{"compound": "LaMnSi(101) surface", "space_group": "Pnma", "method": "r²SCAN", "E_surf [J/m2]": 0.92}
{"compound": "ZrHg2", "space_group": "P4/mmm", "system": "(310) surface", "method": "r²SCAN", "E_surf [J/m2]": 0.86}
{"compound": "Li₃Ti₇Ir₇Cu₃Ga₃Sb₄(3-1-24) surface", "space_group": "R3", "method": "r²SCAN", "remark": "may be polar", "E_surf [J/m2]": 1.64}
{"compound": "CoAl₃O₆(0001) surface", "space_group": "R3", "system": "spin-unpolarized", "method": "r²SCAN", "remark": "may be polar", "E_surf [J/m2]": 2.16}
{"compound": "CsGaTe2", "space_group": "C2/c", "system": "(130) surface", "method": "r2SCAN+rVV10", "E_surf [J/m2]": 0.21}
{"compound": "CdZnO₂(100) surface", "space_group": "P4₁2₁2", "method": "r²SCAN", "E_surf [J/m2]": 0.67}
{"compound": "RhCuAl₂(221) surface", "space_group": "Cmme", "method": "r2SCAN+rVV10", "E_surf [J/m2]": 2.15}
{"compound": "AgCdGaTe₃(010) surface", "space_group": "Cm", "method": "r2SCAN+rVV10", "E_surf [J/m2]": 0.35}
{"compound": "RaSiSe₃(011) surface", "space_group": "Pnma", "method": "r²SCAN", "E_surf [J/m2]": 0.30}
{"compound": "Na₂Sr₂(O₂)₃(100) surface", "space_group": "I2₁3", "method": "r²SCAN", "remark": "may be polar", "E_surf [J/m2]": 0.69}
{"compound": "Ho3Cu3AlSi2", "space_group": "Cmc21", "system": "(201) surface", "method": "r²SCAN", "E_surf [J/m2]": 1.49}
{"compound": "Nb2MoO8", "space_group": "Cm", "system": "(010) surface", "method": "r²SCAN", "E_surf [J/m2]": 0.84}
{"compound": "LaLuB2O6", "space_group": "P21/c", "system": "(010) surface", "method": "r²SCAN", "E_surf [J/m2]": 0.73}
{"compound": "LiSbTe₂(10-11) surface", "space_group": "R-3m", "method": "r²SCAN", "E_surf [J/m2]": 0.26}
{"compound": "Li24NiZn7P4", "space_group": "P3m1", "system": "(20-21) surface, no spin", "method": "GGA-PBEsol", "E_surf [J/m2]": 0.76}
{"compound": "V₂Re(100) surface", "space_group": "P4₂/mnm", "method": "r²SCAN", "E_surf [J/m2]": 3.00}
{"compound": "Bi₂BeS₄(10-1) surface", "space_group": "P2₁/c", "method": "r²SCAN", "E_surf [J/m2]": 0.28}
{"compound": "Lu₂Sc₄WN₈(010) surface", "space_group": "Cm", "method": "r²SCAN", "E_surf [J/m2]": 2.36}
{"compound": "NiCu10ZnGe4", "space_group": "P21/m", "system": "(001) surface, no spin", "method": "r²SCAN", "E_surf [J/m2]": 0.98}
{"compound": "Ru₂AlGeSi(001) surface", "space_group": "P4/mmm", "method": "r²SCAN", "E_surf [J/m2]": 1.42}
{"compound": "MgCdS₂(120) surface", "space_group": "Pna2₁", "method": "r2SCAN+rVV10", "E_surf [J/m2]": 0.63}
{"compound": "GaAl₃SbAs₃(010) surface", "space_group": "Pmm2", "method": "r²SCAN", "E_surf [J/m2]": 0.66}
{"compound": "Ga₄AsP₃(100) surface", "space_group": "P-43m", "method": "r²SCAN", "E_surf [J/m2]": 1.15}
{"compound": "Ba7Cl2F12", "space_group": "P-6", "system": "(21-30) surface", "method": "r²SCAN", "E_surf [J/m2]": 0.55}